First-principles data

ordered SrCo3Al0.5Ga1.5 in P-6m2 by vdW-DF => theoretical bandgap 0.00 eV
Rh2Cl2I3Br in P1 by HSE06+D3 => theoretical bandgap 2.19 eV
ordered Rb0.5Li0.5Br in Immm, -0.75% strain applied along the [100] axis by DFT (r2SCAN) => theoretical bandgap 4.93 eV
ordered Cs0.5Rb0.5PbBr3 in Pmn2_1 by DFT (r2SCAN) => theoretical bandgap 3.25 eV
Lu2BiAsO8 in C2, +2.4% (001) biaxial strain, out-of-plane dimension fixed by hybrid DFT (HSE06) => theoretical bandgap 2.85 eV
half-Heusler TiNiSb by hybrid DFT (HSE06) => theoretical bandgap 0.00 eV
TiNbMoZn in P4mm, -1% strain applied along the [001] axis by N12 => theoretical bandgap 0.00 eV
Al5N2P3 in R3m by evGW@r2SCAN => theoretical bandgap 1.17 eV